Nb3HfCN2 (space group C2), Si substitutional on C, 1 in 5 by HSE06 => density of states within about 0.4 eV of the Fermi level 0.324 states/eV per atom
LiLa2FeO6 (space group R-3), Lu substituting for La, 1 in 8 by PBEsol (remark: not the ground state) => net spin moment of the cell 12 μB, largest spin moment on one atom 2.222 μB
SnCdO2 (space group P21/m), Sb substitutional on Sn (site 1 of 2), 1 in 8 by HSE06+D3(BJ) => computed widest gap near the Fermi level 1.432 eV, computed gap between filled and empty levels 0.000 eV
Pt3ZrMg2 (space group P4/mmm) by r2SCAN => lattice constant a 3.077 Å, lattice constant c 10.43 Å
ilmenite-type ZnSiO3 by rigid-ion Morse (force field) => elastic constant C44 64.24 GPa, Poisson's ratio (Hill average) 0.321
K3SiTe3 (space group C2/m) by PBEsol => computed widest gap near the Fermi level 1.760 eV, computed gap between filled and empty levels 1.760 eV
Sr4SSe3 (1 1 0) surface (space group P2/c), 11.0 Å film by HSE06 => surface energy 0.59 J/m2
FeCo2B, (010) film, about 10 Å thick, with Mn for the outermost Co by PBEsol => net magnetic moment 1.49 μB/atom
AuTlS2 (space group P4/mbm), Ag substituting for Au, 1 in 8 by TM => computed gap between filled and empty levels 0.000 eV
GaKSe2 (0 0 1) surface (space group C2/c), 21.4 Å film by optB88-vdW (remark: doubtful: it includes the strain energy of another functional's geometry) => surface energy 0.43 J/m2
PdTiSi (0 0 1) surface (space group Pnma), 14.7 Å film by HSE06 => work function 3.92 eV
Hf3Mg5 (1 1 0) surface (space group P4/mmm), 6.6 Å film by r2SCAN => mean distance to the nearest neighbour 3.074 Å, distance between the film's outermost nuclei 4.433 Å, shortest distance between two atoms 2.999 Å
Cr5KSe8 (space group C2/m), neutral Cr vacancy (site 2 of 3), 28-atom cell by HSE06 (remark: doubtful: the moment doesn't fit the electron count, so bands are partly filled on this k-mesh) => computed gap between filled and empty levels 0.000 eV, net spin moment of the cell 25 μB, largest spin moment on one atom 3.210 μB
Ni4CaBaGe2 (space group P-6m2), Pt substitutional on Ni (6-fold site), 1 in 16 by r2SCAN => density of states within about 0.4 eV of the Fermi level 0.583 states/eV per atom
CuMgP (space group P63mc) by PBEsol => computed smallest direct gap 0.477 eV
Ga4In3CdZn4 (space group I4mm) by vdW-DF3-opt2 => volume 19.6 Å³/atom
WV3Se8 (space group Cm), sheet, 1 layer by r2SCAN+D3(BJ) => density of states within about 0.2 eV of the Fermi level 0.232 states/eV per atom, spin polarisation near the Fermi level 0.71 %, largest spin moment on one atom 1.210 μB
Zn8Mg12SrBa (space group P-6m2) by r2SCAN+SOC => formation energy -0.14 eV/atom
Sr2AgAuBi2 (space group P-4m2) by HSE06 => density of states within about 0.4 eV of the Fermi level 0.055 states/eV per atom, energy of mixing from SrAuBi and SrAgBi in the F-43m structure 2.526 meV/atom
Mo2S3Se (space group R3m), I substituting for Se (site 1 of 2), 1 in 6 by LDA (remark: doubtful: it includes the strain energy of another functional's geometry) => substitution energy 1.51 eV
TiTe (space group Pnma), (010) surface, 11.0 Å film by PET-MAD-S 1.6 (machine-learned potential) => surface energy 0.85 J/m2
Si4C (space group Imm2), Ga substitutional on Si (site 2 of 5), 1 in 40 by HSE06 => substitution energy 0.75 eV
Hf3CaN4 (space group P63/mmc) by PBEsol => bulk modulus 222 GPa
Mo2Se3Te (space group Pm), W substitutional on Mo (next to 2 Mo, 5 Se and 1 Te), 1 in 8 by PET-OMAD-S (machine-learned potential) (remark: doubtful: it includes the strain energy of another functional's geometry) => substitution energy 0.34 eV
AuCo4Ti (space group F-43m) by r2SCAN (remark: doubtful) => lattice constant a 6.729 Å
WAs2 (space group C2/m) by rev-vdW-DF2 => density of states within about 0.4 eV of the Fermi level 0.442 states/eV per atom
PbLiRbCl6 (space group P312) by HSE06 => computed band gap 3.09 eV
Hf3S5Te (space group P31m), freestanding sheet, 2 layers by r2SCAN+D3(BJ) => cleavage energy 0.31 J/m2
Y3IrAl3SnGe (space group P3), neutral Ge-on-Al antisite, 27-atom cell by PBEsol => density of states within about 0.4 eV of the Fermi level 0.337 states/eV per atom
Ti5Te4 (space group I4/m) by r2SCAN => lattice constant a 10.20 Å, lattice constant c 3.759 Å; vs expt.: a = 10.16, c = 3.77 Å (Te4Ti5 type)
Ga4In2Te3S3 (space group Cm), freestanding sheet, 2 layers by rVV10 (remark: doubtful) => electron affinity 5.01 eV
Ag6La5Sr, (010) surface slab, about 8 Å thick ({110} on the underlying cubic axes), with Au for the outermost Ag by vdW-DF-cx => density of states within about 0.2 eV of the Fermi level 0.980 states/eV per atom